Simulation summary

TiVO₄ (P4̄2₁m), -1% uniaxial strain along [110] by PET-OMat-S (machine-learned potential) → atomic volume 10.4 Å^3/atom
CoPd₂NiGe₄ (Pm) by DFT-PBEsol → near-Fermi-level density of states (DOS, window half-width ≈ 0.2 eV) 0.312 states/eV per atom
InGaTe2 (P-6m2) by HSE06@PBE → computed minimum vertical band gap 0.858 eV
LiC (Immm), +3% biaxial strain in the (010) plane, other dimensions held by DFT-PBEsol → minimum optical phonon frequency ω_min at the Γ point (imaginary modes negative) 256.0 cm⁻¹, average ε∞ 3.304, long-wavelength refractive index n∞ averaged over polarisation directions 1.818
CoPt₂Ni (Cmmm) by DFT-PBEsol (remark: not the ground state) → magnetic moment 0.00 μB/atom
BiGe₂SbTe₅ (P3m1) by rev-vdW-DF2 → me* 0.10 m₀
LaTaO₄ (lanthanum orthotantalate) (P4̄m2) by GW (G0W0 from PBE) → computed minimum vertical band gap 3.635 eV
CdMg₂O₃ (P3m1) by RPBE → atomic volume 14.1 Å^3/atom
SnSiSe₄ (Fmm2) by MACE-MPA-0 (machine-learned potential) → atomic volume 33.9 Å^3/atom
ZrPd3Si3Ge (Pm) by DFT-PBEsol → average distance from the Pd site to the atoms in its nearest-neighbour shell 2.650 Å
NbMn₂ Laves phase, spins ferromagnetic by DFT-r2SCAN → magnetic moment 1.09 μB/atom
ZrTaC₂ (R3̄m), +1.2% uniaxial strain along [0001] by PET-OMat-S (machine-learned potential) → energy relative to the unstrained structure 2.203 meV/atom, axial stress under uniaxial loading (tensile positive) 4.819 GPa
NiFe (Pm3̄m) by DFT-PBE → formation energy from the elements 0.08 eV per atom
Cd₂SiO₄ (cadmium orthosilicate) (Pbam) by DFT-PBE → formation energy from the elements -1.61 eV per atom
MnNiP (P6̄2m) by DFT-PBEsol → magnetic moment 0.74 μB/atom
Cu₆GaBi (P6̄m2), -1% biaxial strain in the (0001) plane by RPBE → near-Fermi-level density of states (DOS, window half-width ≈ 0.2 eV) 0.309 states/eV per atom
anti-Ruddlesden-Popper Ca₄Sb₂O (I4/mmm), -0.8% biaxial strain in the (001) plane by HSE06@PBE → computed electronic band gap 1.68 eV
ZnCuSi (P6̄2m) by DFT-PBEsol → atomic volume 13.8 Å^3/atom
WO2Cl (P4/mmm), +1.6% biaxial strain in the (001) plane by DFT (LDA) → calculated density 6.074 g/cm^3, mean distance to the closest neighbouring atom 2.020 Å
HfZrC₂ (Imma) by DFT-PBEsol → formation energy from the elements -0.98 eV per atom
Ga₂AlP₂As (P3m1) by DFT-PBE → computed electronic band gap 1.21 eV
ZrRuBi (P6̄2m), at 2 GPa by PET-OMat-S (machine-learned potential) → atomic volume 20.2 Å^3/atom
ZrTa₇C₈ (I4/mmm), +2.4% biaxial strain in the (001) plane by DFT-PBEsol → lattice strain Δd/d0 of the (001) planes -0.762 %
AgSbSe2 (P4/mmm), +1.5% uniaxial strain along [110], other dimensions held by DFT-r2SCAN → mean distance to the closest neighbouring atom 2.811 Å, shortest bond length from Ag to its first coordination sphere 2.811 Å, maximum first-shell bond length around silver 2.935 Å
Ba2LaNbO6 (C2/m) by DFT-PBE → shortest bond length from Ba to its first coordination sphere 2.732 Å, maximum first-shell bond length around barium 2.855 Å
NaBaZrBiO₆ (F4̄3m), -2.4% biaxial strain in the (001) plane by DFT-PBE → atomic volume 14.2 Å^3/atom
Li₂PbIn (P4/mmm) by SCAN (remark: doubtful: the k-mesh, or the interpolation on it, may be too coarse) → near-Fermi-level density of states (DOS, window half-width ≈ 0.2 eV) 0.274 states/eV per atom, average Fermi velocity 10.16 10⁵ m/s
2H-WSe2 (P63/mmc), +2% biaxial strain in the (0001) plane by PET-MAD-S 1.6+D3(BJ) (machine-learned potential) → energy relative to the unstrained structure 11.41 meV/atom, direction-averaged in-plane stress σip (positive for tension) 4.248 GPa
HfZrN₂ (Pmmn), +1% biaxial strain in the (001) plane by DFT-PBEsol → atomic volume 11.8 Å^3/atom
RuMo₃Si₈ (Cmmm), +1% uniaxial strain along [010] by DFT-PBEsol → near-Fermi-level density of states (DOS, window half-width ≈ 0.4 eV) 0.349 states/eV per atom, energy relative to the unstrained structure 1.680 meV/atom, axial stress under uniaxial loading (tensile positive) 3.633 GPa
Mg₂HfSiO₆ (R3), +2.4% uniaxial strain along [0001], other dimensions held by DFT-PBE → computed minimum vertical band gap 4.780 eV
InGaAl₂Sb₄ (P4̄m2) by DFT-r2SCAN → elastic constant C33 80.64 GPa, elastic constant C44 36.72 GPa, Voigt-Reuss-Hill Poisson ratio ν_VRH 0.265, estimated Vickers hardness (empirical correlation) 4.418 GPa, longitudinal wave velocity of the polycrystalline aggregate 4.318 km s⁻¹, transverse sound velocity vt of the polycrystalline aggregate 2.443 km s⁻¹